Simulation summary

When a neutral S atom on Si's site in clean Si(001)-(2×1) with a top layer of Ge (surface supercell of 2.36 nm²) is calculated with HSE06-D3(BJ)//r2SCAN+rVV10 (remark: r2SCAN+rVV10 missed its lab check; its electronic state is in doubt; may include the trapping of the dopant's carrier; the dopant has lost some of that site's bonds), the E_seg, 9th → 6th layer (negative if favorable) is -0.27 eV.
When a neutral In atom on Si's site in strained H:Si(001)-2×1 (ε∥ = −3.0%) (simulation cell of area 2.22 nm²) is calculated with rev-vdW-DF2//r2SCAN+rVV10 (remark: r2SCAN+rVV10 missed its lab check), the energy to move the atom from the ninth to the sixth atomic layer, negative if favourable is -0.02 eV and the segregation energy from the ninth atomic layer to the top atomic layer, with that site's H gone to the gas as ½ H2 (negative if favourable) is -0.53 eV.